Relaxed structures from a DFT study of Ni on Au's site at the 1/2⟨110⟩ edge dislocation in Au (Fm-3m)

They can include metastable forms and reference structures, such as a clean host or a free molecule. Learned potentials proposed many of the starting structures, and made any amorphous part.

The defect in the dipole's cell (Au743Ni), relaxed in PBEsol with the first 508 atoms held:
744
Lattice="45.2454 0 0 0.075 28.1256 2.5003 0 0 10.0012" pbc="T T T"
Au 8.725 1.284 0.74
Au 23.876 1.319 0.722
Au 11.742 1.388 0.701
Au 14.77 1.437 0.68
Au 17.816 1.442 0.676
Au 20.855 1.407 0.688
Au 36.059 7.801 0.727
Au 38.954 7.782 0.73
Au 41.85 7.791 0.73
Au 44.748 7.834 0.726
Au 2.397 7.917 0.72
Au 30.279 7.947 0.721
Au 33.164 7.853 0.723
Au 5.265 8.04 0.729
Au 27.429 8.082 0.746
Au 2.692 1.002 0.824
Au 5.706 1.143 0.784
Au 26.898 1.184 0.766
Au 8.085 8.195 0.786
Au 24.631 8.24 0.828
Au 41.935 0.827 0.868
Au 44.934 0.892 0.854
Au 10.857 8.327 0.906
Au 21.872 8.342 0.965
Au 19.122 8.338 1.106
Au 13.607 8.359 1.054
Au 16.362 8.323 1.15
Au 13.216 3.692 1.431
Au 16.287 3.703 1.404
Au 19.368 3.695 1.414
Au 7.133 3.493 1.539
Au 25.469 3.533 1.517
Au 10.166 3.622 1.484
Au 22.427 3.647 1.46
Au 37.453 3.122 1.637
Au 40.42 3.116 1.639
Au 1.121 3.234 1.616
Au 34.482 3.171 1.627
Au 43.388 3.154 1.634
Au 31.498 3.261 1.604
Au 4.117 3.352 1.584
Au 28.494 3.389 1.567
Au 40.397 10.148 1.553
Au 0.866 10.234 1.57
Au 43.256 10.17 1.56
Au 3.706 10.35 1.588
Au 6.524 10.511 1.628
Au 26.188 10.561 1.65
Au 0.771 17.392 1.59
Au 9.333 10.673 1.691
Au 23.378 10.706 1.72
Au 3.58 17.543 1.659
Au 6.395 17.71 1.705
Au 9.23 17.838 1.727
Au 12.082 17.915 1.736
Au 14.941 17.947 1.742
Au 17.8 17.95 1.741
Au 20.657 17.926 1.733
Au 12.148 10.764 1.77
Au 14.959 10.774 1.836
Au 17.758 10.766 1.849
Au 20.563 10.766 1.799
Au 14.734 5.961 2.128
Au 17.836 5.956 2.11
Au 11.62 5.932 2.216
Au 20.948 5.943 2.174
Au 27.104 5.74 2.337
Au 8.536 5.837 2.303
Au 24.056 5.868 2.272
Au 38.944 5.437 2.425
Au 33.065 5.519 2.405
Au 36.009 5.46 2.419
Au 41.877 5.451 2.424
Au 44.818 5.5 2.414
Au 2.53 5.586 2.391
Au 30.101 5.614 2.378
Au 5.511 5.705 2.356
Au 44.653 12.575 2.41
Au 2.242 12.672 2.435
Au 22.379 27.209 2.439
Au 13.37 27.258 2.431
Au 16.373 27.289 2.425
Au 19.377 27.273 2.427
Au 5.064 12.825 2.466
Au 7.881 12.995 2.504
Au 10.707 13.117 2.546
Au 2.024 19.863 2.49
Au 4.35 26.916 2.527
Au 7.366 27.061 2.485
Au 10.372 27.181 2.451
Au 22.01 13.134 2.558
Au 13.537 13.169 2.586
Au 16.361 13.175 2.608
Au 19.182 13.169 2.596
Au 4.832 20.02 2.564
Au 7.691 20.152 2.58
Au 10.581 20.245 2.574
Au 13.479 20.298 2.568
Au 16.376 20.317 2.565
Au 19.271 20.307 2.564
Au 43.558 26.692 2.604
Au 1.331 26.782 2.569
Au 10.233 1.343 3.22
Au 25.387 1.255 3.243
Au 13.253 1.419 3.188
Au 16.292 1.444 3.176
Au 19.338 1.43 3.18
Au 22.366 1.37 3.203
Au 34.611 7.822 3.225
Au 37.507 7.788 3.229
Au 40.402 7.783 3.231
Au 43.299 7.808 3.229
Au 0.952 7.87 3.223
Au 31.719 7.895 3.221
Au 3.836 7.973 3.221
Au 28.848 8.009 3.228
Au 6.682 8.115 3.25
Au 1.189 0.941 3.341
Au 4.198 1.07 3.305
Au 7.216 1.216 3.263
Au 26.023 8.162 3.279
Au 9.475 8.27 3.34
Au 0.808 15.003 3.265
Au 3.63 15.142 3.306
Au 6.448 15.313 3.343
Au 40.434 0.812 3.369
Au 43.435 0.854 3.363
Au 23.248 8.304 3.393
Au 9.273 15.454 3.371
Au 12.109 15.536 3.394
Au 20.619 15.545 3.396
Au 14.947 15.566 3.411
Au 17.783 15.567 3.412
Au 6.047 22.423 3.434
Au 9.021 22.534 3.402
Au 11.973 22.612 3.381
Au 20.78 22.63 3.375
Au 14.911 22.654 3.371
Au 17.844 22.66 3.369
Au 12.233 8.358 3.48
Au 20.498 8.352 3.541
Au 3.036 22.29 3.481
Au 14.983 8.34 3.616
Au 17.743 8.322 3.647
Au 45.214 22.181 3.556
Au 14.748 3.701 3.913
Au 17.829 3.701 3.905
Au 20.9 3.68 3.934
Au 26.984 3.461 4.044
Au 8.648 3.562 4.013
Au 23.95 3.597 3.988
Au 11.689 3.666 3.956
Au 35.969 3.141 4.133
Au 38.937 3.113 4.139
Au 41.903 3.13 4.138
Au 32.992 3.211 4.118
Au 44.876 3.189 4.128
Au 2.616 3.289 4.102
Au 29.999 3.321 4.088
Au 5.622 3.421 4.063
Au 41.827 10.155 4.056
Au 44.685 10.196 4.064
Au 2.288 10.285 4.078
Au 5.117 10.426 4.105
Au 2.176 17.46 4.127
Au 7.929 10.596 4.157
Au 24.784 10.642 4.183
Au 10.74 10.73 4.23
Au 4.986 17.629 4.186
Au 7.81 17.78 4.218
Au 10.655 17.883 4.233
Au 13.511 17.936 4.24
Au 19.228 17.942 4.238
Au 22.084 17.901 4.227
Au 16.371 17.952 4.243
Au 4.433 24.638 4.248
Au 7.445 24.777 4.207
Au 10.434 24.886 4.177
Au 22.317 24.912 4.167
Au 13.409 24.956 4.161
Au 16.376 24.985 4.156
Au 19.343 24.97 4.157
Au 21.971 10.748 4.261
Au 13.555 10.776 4.307
Au 19.159 10.769 4.331
Au 1.404 24.503 4.301
Au 16.359 10.767 4.351
Au 16.286 5.958 4.608
Au 19.389 5.955 4.633
Au 22.508 5.913 4.725
Au 13.179 5.955 4.667
Au 7.017 5.772 4.833
Au 25.588 5.808 4.809
Au 10.07 5.893 4.764
Au 37.477 5.444 4.924
Au 40.41 5.44 4.926
Au 1.049 5.539 4.904
Au 34.539 5.485 4.914
Au 43.346 5.471 4.921
Au 4.016 5.642 4.875
Au 31.586 5.562 4.893
Au 28.608 5.674 4.86
Au 43.234 12.549 4.899
Au 0.826 12.616 4.923
Au 0.639 19.795 4.93
Au 11.871 27.226 4.939
Au 20.878 27.247 4.931
Au 14.871 27.28 4.927
Au 17.875 27.287 4.926
Au 3.654 12.743 4.95
Au 6.472 12.912 4.985
Au 9.293 13.065 5.025
Au 23.424 13.094 5.036
Au 3.421 19.942 5.036
Au 2.84 26.845 5.049
Au 5.859 26.99 5.006
Au 8.871 27.126 4.967
Au 23.88 27.16 4.952
Au 12.122 13.151 5.067
Au 14.95 13.175 5.101
Au 17.771 13.173 5.106
Au 20.595 13.158 5.079
Au 6.256 20.09 5.077
Au 9.134 20.204 5.078
Au 12.03 20.277 5.071
Au 14.928 20.312 5.066
Au 17.823 20.316 5.064
Au 20.719 20.291 5.065
Au 45.068 26.729 5.089
Au 8.725 1.284 5.741
Au 23.876 1.319 5.722
Au 11.742 1.388 5.702
Au 14.77 1.437 5.68
Au 17.816 1.442 5.676
Au 20.855 1.407 5.689
Au 36.059 7.801 5.728
Au 38.954 7.782 5.73
Au 41.85 7.791 5.731
Au 44.748 7.834 5.727
Au 2.397 7.917 5.721
Au 30.279 7.947 5.722
Au 33.164 7.853 5.723
Au 5.265 8.04 5.729
Au 27.429 8.082 5.746
Au 44.638 14.96 5.743
Au 2.692 1.002 5.825
Au 5.706 1.143 5.785
Au 26.898 1.184 5.767
Au 8.085 8.195 5.787
Au 24.631 8.24 5.829
Au 2.22 15.065 5.786
Au 5.039 15.228 5.826
Au 41.935 0.827 5.868
Au 44.934 0.892 5.855
Au 10.857 8.327 5.907
Au 7.859 15.39 5.858
Au 10.69 15.503 5.884
Au 22.037 15.52 5.884
Au 13.528 15.556 5.904
Au 16.365 15.569 5.914
Au 19.2 15.56 5.907
Au 7.538 22.482 5.917
Au 10.499 22.578 5.89
Au 13.443 22.638 5.875
Au 19.311 22.649 5.871
Au 22.252 22.601 5.881
Au 16.378 22.661 5.87
Au 21.872 8.342 5.966
Au 1.511 22.229 6.014
Au 4.548 22.358 5.955
Au 19.122 8.338 6.106
Au 13.607 8.359 6.054
Au 16.362 8.323 6.15
Au 13.216 3.692 6.431
Au 16.287 3.703 6.404
Au 19.368 3.695 6.415
Au 7.133 3.493 6.54
Au 25.469 3.533 6.517
Au 10.166 3.622 6.485
Au 22.427 3.648 6.46
Au 37.453 3.122 6.637
Au 40.42 3.116 6.64
Au 1.121 3.234 6.617
Au 34.482 3.171 6.628
Au 43.388 3.154 6.635
Au 31.498 3.261 6.605
Au 4.117 3.352 6.585
Au 28.494 3.389 6.568
Au 40.397 10.148 6.554
Au 0.866 10.234 6.57
Au 43.256 10.17 6.56
Au 3.706 10.35 6.589
Au 6.524 10.511 6.628
Au 26.188 10.561 6.65
Au 0.771 17.392 6.591
Au 9.333 10.673 6.692
Au 23.378 10.706 6.721
Au 3.58 17.543 6.66
Au 6.395 17.71 6.705
Au 9.23 17.838 6.727
Au 12.082 17.915 6.737
Au 14.941 17.947 6.742
Au 17.8 17.95 6.742
Au 20.657 17.926 6.733
Au 5.942 24.71 6.727
Au 8.942 24.836 6.69
Au 11.923 24.926 6.667
Au 20.829 24.947 6.661
Au 14.893 24.976 6.658
Au 17.859 24.983 6.656
Au 12.148 10.764 6.77
Au 14.959 10.774 6.837
Au 17.758 10.766 6.85
Au 20.563 10.766 6.8
Au 45.129 24.45 6.829
Au 2.92 24.567 6.774
Au 14.734 5.961 7.129
Au 17.836 5.956 7.11
Au 11.62 5.933 7.217
Au 20.948 5.943 7.175
Au 27.104 5.74 7.338
Au 8.536 5.837 7.304
Au 24.056 5.868 7.272
Au 38.944 5.437 7.426
Au 33.065 5.519 7.405
Au 36.009 5.46 7.42
Au 41.877 5.451 7.425
Au 44.818 5.5 7.414
Au 2.53 5.586 7.392
Au 30.101 5.614 7.378
Au 5.511 5.705 7.356
Au 44.653 12.575 7.411
Au 2.242 12.672 7.436
Au 22.379 27.209 7.44
Au 13.37 27.258 7.432
Au 16.373 27.289 7.426
Au 19.377 27.273 7.427
Au 5.064 12.825 7.467
Au 7.881 12.995 7.505
Au 10.707 13.117 7.547
Au 2.024 19.863 7.491
Au 4.35 26.916 7.527
Au 7.366 27.061 7.486
Au 10.372 27.181 7.452
Au 22.01 13.134 7.559
Au 13.537 13.169 7.587
Au 16.361 13.175 7.608
Au 19.182 13.169 7.597
Au 4.832 20.02 7.564
Au 7.691 20.152 7.581
Au 10.581 20.245 7.575
Au 13.479 20.298 7.568
Au 16.376 20.317 7.565
Au 19.271 20.307 7.565
Au 43.558 26.692 7.604
Au 1.331 26.782 7.57
Au 10.233 1.343 8.22
Au 25.387 1.255 8.244
Au 13.253 1.419 8.188
Au 16.292 1.444 8.177
Au 19.338 1.43 8.18
Au 22.366 1.37 8.203
Au 34.611 7.822 8.226
Au 37.507 7.788 8.23
Au 40.402 7.783 8.231
Au 43.299 7.808 8.229
Au 0.952 7.87 8.224
Au 31.719 7.895 8.221
Au 3.836 7.973 8.222
Au 28.848 8.009 8.229
Au 1.189 0.941 8.341
Au 4.198 1.07 8.306
Au 7.216 1.216 8.263
Au 6.682 8.115 8.25
Au 26.023 8.162 8.279
Au 9.475 8.27 8.34
Au 0.808 15.003 8.265
Au 3.63 15.142 8.307
Au 6.448 15.313 8.344
Au 40.434 0.812 8.37
Au 43.435 0.854 8.364
Au 23.248 8.304 8.393
Au 9.273 15.454 8.372
Au 12.109 15.536 8.395
Au 20.619 15.545 8.397
Au 14.947 15.566 8.411
Au 17.783 15.567 8.413
Au 6.047 22.423 8.435
Au 9.021 22.534 8.402
Au 11.973 22.612 8.381
Au 20.78 22.63 8.375
Au 14.911 22.654 8.372
Au 17.844 22.66 8.37
Au 12.233 8.358 8.481
Au 20.498 8.352 8.541
Au 3.036 22.29 8.481
Au 14.983 8.34 8.616
Au 17.743 8.322 8.647
Au 45.214 22.181 8.557
Au 14.749 3.701 8.913
Au 17.829 3.701 8.905
Au 20.9 3.68 8.934
Au 26.984 3.461 9.044
Au 8.648 3.562 9.013
Au 23.95 3.597 8.989
Au 11.689 3.666 8.957
Au 35.969 3.141 9.134
Au 38.937 3.113 9.139
Au 41.903 3.13 9.139
Au 32.992 3.211 9.118
Au 44.876 3.189 9.128
Au 2.616 3.289 9.102
Au 29.999 3.321 9.088
Au 5.622 3.421 9.064
Au 41.827 10.155 9.056
Au 44.685 10.196 9.065
Au 2.288 10.285 9.078
Au 5.117 10.426 9.106
Au 2.176 17.46 9.128
Au 7.928 10.596 9.157
Au 24.784 10.642 9.183
Au 10.74 10.73 9.23
Au 4.986 17.629 9.186
Au 7.81 17.78 9.219
Au 10.655 17.883 9.233
Au 13.511 17.936 9.24
Au 19.228 17.942 9.238
Au 22.084 17.901 9.227
Au 16.371 17.952 9.243
Au 4.433 24.638 9.249
Au 7.445 24.777 9.207
Au 10.434 24.886 9.177
Au 22.317 24.912 9.168
Au 13.409 24.956 9.161
Au 16.376 24.985 9.156
Au 19.343 24.97 9.158
Au 21.971 10.748 9.261
Au 13.555 10.776 9.308
Au 19.159 10.769 9.332
Au 1.404 24.503 9.301
Au 16.359 10.767 9.352
Au 16.286 5.958 9.609
Au 19.389 5.955 9.633
Au 22.508 5.913 9.726
Au 13.179 5.955 9.667
Au 7.017 5.772 9.833
Au 25.588 5.808 9.81
Au 10.07 5.893 9.765
Au 37.477 5.444 9.924
Au 40.41 5.44 9.926
Au 1.049 5.539 9.905
Au 34.539 5.485 9.914
Au 43.346 5.471 9.921
Au 4.016 5.642 9.875
Au 31.586 5.562 9.893
Au 28.608 5.674 9.86
Au 43.234 12.549 9.9
Au 0.826 12.616 9.923
Au 0.639 19.795 9.93
Au 11.871 27.226 9.94
Au 20.878 27.247 9.932
Au 14.871 27.28 9.928
Au 17.875 27.287 9.926
Au 3.654 12.743 9.951
Au 6.472 12.912 9.985
Au 9.293 13.065 10.026
Au 23.424 13.094 10.037
Au 3.421 19.942 10.036
Au 2.84 26.845 10.049
Au 5.859 26.99 10.006
Au 8.871 27.126 9.967
Au 23.88 27.16 9.953
Au 12.122 13.151 10.068
Au 14.95 13.175 10.101
Au 17.771 13.173 10.107
Au 20.595 13.158 10.08
Au 6.256 20.09 10.078
Au 9.134 20.204 10.079
Au 12.03 20.277 10.071
Au 14.928 20.312 10.066
Au 17.823 20.316 10.065
Au 20.719 20.291 10.066
Au 45.068 26.729 10.089
Au 44.638 14.96 10.743
Au 2.22 15.065 10.787
Au 5.039 15.228 10.826
Au 7.859 15.39 10.859
Au 10.69 15.503 10.884
Au 22.037 15.52 10.884
Au 13.528 15.556 10.905
Au 16.365 15.569 10.915
Au 19.2 15.56 10.907
Au 7.538 22.482 10.917
Au 10.499 22.578 10.89
Au 13.443 22.638 10.875
Au 19.311 22.649 10.872
Au 22.252 22.601 10.882
Au 16.378 22.661 10.87
Au 1.511 22.229 11.014
Au 4.548 22.358 10.956
Au 5.941 24.71 11.727
Au 8.942 24.836 11.691
Au 11.923 24.926 11.668
Au 20.829 24.947 11.661
Au 14.893 24.976 11.658
Au 17.859 24.983 11.656
Au 45.129 24.45 11.829
Au 2.92 24.567 11.774
Au 32.927 0.91 0.846
Au 29.925 1.031 0.808
Au 35.923 0.835 0.865
Au 38.926 0.807 0.867
Au 34.682 10.192 1.561
Au 37.538 10.156 1.553
Au 31.835 10.269 1.575
Au 29.004 10.397 1.601
Au 31.994 17.487 1.596
Au 29.18 17.605 1.662
Au 26.357 17.754 1.702
Au 23.514 17.864 1.721
Au 38.955 19.784 2.13
Au 41.735 19.744 2.21
Au 36.144 19.789 2.199
Au 38.977 12.534 2.38
Au 41.814 12.537 2.389
Au 33.307 12.615 2.411
Au 36.141 12.557 2.388
Au 30.479 12.723 2.44
Ni 33.497 19.711 2.359
Au 44.497 19.75 2.358
Au 27.657 12.877 2.475
Au 24.838 13.036 2.514
Au 30.834 19.925 2.501
Au 28.406 26.956 2.511
Au 25.386 27.099 2.469
Au 27.961 20.064 2.561
Au 25.071 20.183 2.572
Au 22.171 20.264 2.567
Au 34.443 26.695 2.599
Au 37.462 26.653 2.611
Au 40.52 26.657 2.616
Au 31.44 26.793 2.556
Au 37.575 14.936 3.186
Au 40.395 14.925 3.189
Au 43.222 14.936 3.221
Au 34.749 14.975 3.215
Au 31.425 0.968 3.329
Au 28.414 1.105 3.286
Au 31.925 15.059 3.26
Au 29.101 15.19 3.305
Au 26.284 15.358 3.343
Au 37.424 0.815 3.367
Au 34.423 0.868 3.36
Au 23.455 15.482 3.371
Au 26.702 22.456 3.418
Au 23.731 22.561 3.39
Au 32.815 22.08 3.503
Au 29.709 22.318 3.464
Au 42.1 22.135 3.646
Au 35.912 22.171 3.646
Au 39 22.147 3.682
Au 38.99 17.34 3.934
Au 36.195 17.34 3.968
Au 41.791 17.323 3.972
Au 44.607 17.348 4.049
Au 33.384 17.416 4.017
Au 38.968 10.149 4.052
Au 33.257 10.223 4.066
Au 36.109 10.169 4.055
Au 30.417 10.325 4.085
Au 27.595 10.475 4.122
Au 30.563 17.497 4.126
Au 27.76 17.675 4.184
Au 24.933 17.814 4.213
Au 28.323 24.673 4.23
Au 25.308 24.811 4.192
Au 34.371 24.409 4.345
Au 31.378 24.49 4.267
Au 37.455 24.409 4.385
Au 40.539 24.398 4.386
Au 43.604 24.415 4.354
Au 37.589 19.784 4.632
Au 34.824 19.779 4.687
Au 40.361 19.769 4.652
Au 43.122 19.734 4.782
Au 37.56 12.538 4.881
Au 40.396 12.531 4.883
Au 34.724 12.574 4.897
Au 31.891 12.655 4.923
Au 32.123 19.795 4.927
Au 29.065 12.788 4.957
Au 26.248 12.961 4.995
Au 29.348 19.979 5.04
Au 29.93 26.868 5.024
Au 26.898 27.028 4.988
Au 26.505 20.127 5.07
Au 23.619 20.229 5.07
Au 32.932 26.742 5.081
Au 35.945 26.671 5.112
Au 38.998 26.657 5.116
Au 42.045 26.668 5.113
Au 36.163 14.94 5.699
Au 38.986 14.926 5.684
Au 41.808 14.925 5.703
Au 33.336 14.998 5.731
Au 32.926 0.912 5.85
Au 29.919 1.036 5.811
Au 30.51 15.102 5.785
Au 27.694 15.276 5.827
Au 35.924 0.836 5.865
Au 38.928 0.808 5.869
Au 24.871 15.428 5.859
Au 28.199 22.393 5.938
Au 25.212 22.514 5.903
Au 31.248 22.24 5.978
Au 43.659 22.149 6.104
Au 34.343 22.157 6.1
Au 37.455 22.149 6.181
Au 40.55 22.138 6.174
Au 37.593 17.335 6.441
Au 40.39 17.328 6.447
Au 43.199 17.324 6.509
Au 34.785 17.352 6.485
Au 34.682 10.188 6.56
Au 37.538 10.154 6.553
Au 31.834 10.265 6.575
Au 29.002 10.394 6.603
Au 31.972 17.42 6.584
Au 29.168 17.59 6.663
Au 26.351 17.751 6.703
Au 23.512 17.864 6.722
Au 29.844 24.595 6.741
Au 26.812 24.748 6.708
Au 23.81 24.867 6.678
Au 32.866 24.463 6.819
Au 35.913 24.402 6.876
Au 39.002 24.401 6.891
Au 42.075 24.4 6.875
Au 38.985 19.78 7.125
Au 41.747 19.744 7.212
Au 36.225 19.761 7.166
Au 36.141 12.547 7.389
Au 38.977 12.531 7.381
Au 41.814 12.536 7.39
Au 33.306 12.602 7.41
Au 30.477 12.713 7.442
Au 44.501 19.75 7.359
Au 33.496 19.765 7.355
Au 27.658 12.877 7.477
Au 24.839 13.037 7.516
Au 30.75 19.903 7.521
Au 28.412 26.952 7.504
Au 25.388 27.099 7.468
Au 27.934 20.061 7.568
Au 25.065 20.184 7.574
Au 22.17 20.265 7.568
Au 34.438 26.699 7.605
Au 37.471 26.658 7.614
Au 40.525 26.658 7.619
Au 31.426 26.809 7.558
Au 37.574 14.927 8.189
Au 40.395 14.923 8.191
Au 43.222 14.936 8.222
Au 34.748 14.953 8.215
Au 31.428 0.966 8.332
Au 28.411 1.109 8.29
Au 31.921 15.037 8.264
Au 29.105 15.195 8.31
Au 26.286 15.36 8.345
Au 37.424 0.814 8.367
Au 34.426 0.867 8.359
Au 23.457 15.482 8.373
Au 26.701 22.46 8.419
Au 23.73 22.562 8.391
Au 32.756 22.192 8.531
Au 29.705 22.331 8.454
Au 42.101 22.136 8.648
Au 35.881 22.128 8.657
Au 39.003 22.141 8.683
Au 38.989 17.334 8.937
Au 36.19 17.325 8.958
Au 41.791 17.322 8.974
Au 33.377 17.368 9.036
Au 38.967 10.149 9.054
Au 33.257 10.222 9.069
Au 36.109 10.169 9.058
Au 30.417 10.326 9.088
Au 27.595 10.479 9.125
Au 44.607 17.347 9.051
Au 30.578 17.517 9.135
Au 27.767 17.68 9.187
Au 24.936 17.816 9.216
Au 28.32 24.68 9.226
Au 25.307 24.813 9.192
Au 31.346 24.536 9.285
Au 34.382 24.395 9.361
Au 37.45 24.392 9.38
Au 40.539 24.397 9.389
Au 43.604 24.415 9.355
Au 37.604 19.772 9.641
Au 40.366 19.766 9.658
Au 34.865 19.715 9.779
Au 43.124 19.735 9.786
Au 37.558 12.542 9.885
Au 40.394 12.532 9.884
Au 34.723 12.578 9.902
Au 31.892 12.659 9.929
Au 29.07 12.8 9.961
Au 26.25 12.963 9.996
Au 32.172 19.847 10.01
Au 29.917 26.882 10.036
Au 26.896 27.03 9.987
Au 29.368 19.994 10.053
Au 26.512 20.129 10.075
Au 23.621 20.229 10.072
Au 32.94 26.738 10.087
Au 35.949 26.667 10.107
Au 38.994 26.653 10.117
Au 42.044 26.668 10.115
Au 38.979 14.933 10.687
Au 41.805 14.927 10.704
Au 33.337 15.012 10.744
Au 36.156 14.958 10.704
Au 30.519 15.132 10.79
Au 27.698 15.282 10.828
Au 24.873 15.429 10.859
Au 28.198 22.401 10.938
Au 25.212 22.515 10.904
Au 31.219 22.278 10.991
Au 34.287 22.052 11.122
Au 43.658 22.15 11.105
Au 37.45 22.138 11.168
Au 40.547 22.138 11.177
Au 40.381 17.332 11.447
Au 37.575 17.355 11.444
Au 43.195 17.325 11.509
Au 34.767 17.401 11.515
Au 26.808 24.75 11.71
Au 23.81 24.866 11.679
Au 32.888 24.429 11.823
Au 29.829 24.607 11.761
Au 35.898 24.382 11.853
Au 38.991 24.398 11.888
Au 42.074 24.4 11.876
